The (100) surface plane of Ta4Mo3 (C2/m) (slab thickness = 5.1 Å) was studied in DFT-PBEsol, where its mean density of states in a window of roughly ±0.2 eV centred on EF equals 1.095 states/eV per atom.
A (001) film of TaPt2 (about 10 Å thick, with Ag for the outermost Pt) was studied in DFT-HSE06, where its mean density of states in a window of roughly ±0.2 eV centred on EF equals 0.552 states/eV per atom.
Within DFT-PBEsol, the (100) surface of Sc5Bi (Cmmm) (6.7 Å film) is found to have a mean density of states in a window of roughly ±0.2 eV centred on EF of 1.906 states/eV per atom.
The (11-20) surface plane of LaRhGe (P6_3/mmc) (slab thickness = 8.5 Å) was studied in DFT-PBEsol, where its mean density of states in a window of roughly ±0.2 eV centred on EF equals 0.724 states/eV per atom.
Within v2-sregTM, the (110) surface plane of IrRhZnGa (F-43m) (slab thickness = 8.5 Å) (remark: doubtful) is found to have a mean density of states in a window of roughly ±0.2 eV centred on EF of 0.534 states/eV per atom.
Within HISS+SOC, kullerudite (nickel diselenide) is found to have a mean density of states in a window of roughly ±0.2 eV centred on EF of 0.119 states/eV per atom.
Within DFT (LDA), the (10-11) surface of Cu6Zn (R-3) (4.2 Å film) is found to have a mean density of states in a window of roughly ±0.2 eV centred on EF of 0.323 states/eV per atom.
Ta3W3Mo (R3m) was studied in DFT-PBEsol, where its mean density of states in a window of roughly ±0.2 eV centred on EF equals 0.584 states/eV per atom, its arithmetic mean of the Voigt and Reuss shear moduli equals 94.77 GPa, its aggregate Young's modulus Y (VRH) equals 254.2 GPa, its elastic constant C11 equals 392.4 GPa, its elastic constant C12 equals 198.1 GPa and its elastic constant C13 equals 212.3 GPa.
The (100) surface plane of VRh2Pt (Ama2) (slab thickness = 4.3 Å) was studied in r2SCAN+SOC, where its mean density of states in a window of roughly ±0.2 eV centred on EF equals 1.280 states/eV per atom.
Within DFT-PBEsol, the (100) surface plane of Y5SiSe4 (I4/m) (slab thickness = 9.0 Å) is found to have a mean density of states in a window of roughly ±0.2 eV centred on EF of 0.441 states/eV per atom.
Within DFT-r2SCAN, the (001) surface of PtAu4Ag4 (I4/mmm) (4.1 Å film) (remark: doubtful: the k-mesh, or the interpolation on it, may be too coarse) is found to have a mean density of states in a window of roughly ±0.2 eV centred on EF of 0.224 states/eV per atom.
The (110) surface of MgAu2Bi (P4/mmm) (9.7 Å film) was studied in HSE12s, where its mean density of states in a window of roughly ±0.2 eV centred on EF equals 0.276 states/eV per atom.
Hf2TiNi2 (Immm) was studied in DFT-r2SCAN, where its mean density of states in a window of roughly ±0.2 eV centred on EF equals 0.984 states/eV per atom.
The (11-20) surface plane of LaRuCo2 (R3m) (slab thickness = 8.3 Å) was studied in r2SCAN+rVV10, where its mean density of states in a window of roughly ±0.2 eV centred on EF equals 0.697 states/eV per atom, its electron spin polarization in an energy window around EF equals -33.26 % and its maximum site-projected spin moment equals 2.070 Bohr magnetons.
Within DFT-r2SCAN, TaPt2S3Se3 (Cm) is found to have a mean density of states in a window of roughly ±0.2 eV centred on EF of 0.477 states/eV per atom.
Within DFT (LDA), the (100) surface plane of BaAuNiSn2 (P4/nmm) (slab thickness = 9.4 Å) (remark: doubtful) is found to have a mean density of states in a window of roughly ±0.2 eV centred on EF of 0.733 states/eV per atom.
The (100) surface of YZnGa3 (I4mm) (10.4 Å film) was studied in DFT-r2SCAN, where its mean density of states in a window of roughly ±0.2 eV centred on EF equals 0.250 states/eV per atom.
Within BEEF-vdW, the (110) surface of MnAu8Cu2 (C2/m) (7.7 Å film) is found to have a mean density of states in a window of roughly ±0.2 eV centred on EF of 0.370 states/eV per atom, an electron spin polarization in an energy window around EF of -11.15 % and a maximum site-projected spin moment of 4.078 Bohr magnetons.
Within BEEF-vdW, Pt4Zn3Ga (I4/mmm) is found to have a mean density of states in a window of roughly ±0.2 eV centred on EF of 0.206 states/eV per atom.
The (100) surface of LaNi2BiAs (P4/nmm) (6.6 Å film) was studied in DFT-HSE06 (remark: doubtful), where its mean density of states in a window of roughly ±0.2 eV centred on EF equals 0.360 states/eV per atom.
Within DFT-PBEsol, a film with its surfaces parallel to the (100) planes of ZrTiAg (about 9 Å thick, with copper in place of the outermost silver) is found to have a mean density of states in a window of roughly ±0.2 eV centred on EF of 1.154 states/eV per atom, an electron spin polarization in an energy window around EF of 6.37 % and a maximum site-projected spin moment of 0.831 Bohr magnetons.
The (10-10) surface of Ca3IrAl3Si2 (P-62m) (11.8 Å film) was studied in DFT-HSE06, where its mean density of states in a window of roughly ±0.2 eV centred on EF equals 0.459 states/eV per atom.
Within DFT-HSE06, the (010) surface plane of Mg2ZrIr3 (Cmmm) (slab thickness = 13.4 Å) is found to have a mean density of states in a window of roughly ±0.2 eV centred on EF of 0.352 states/eV per atom.
The (110) surface of Ni2CuAl (Pmmm) (6.2 Å film) was studied in DFT-r2SCAN, where its mean density of states in a window of roughly ±0.2 eV centred on EF equals 0.389 states/eV per atom.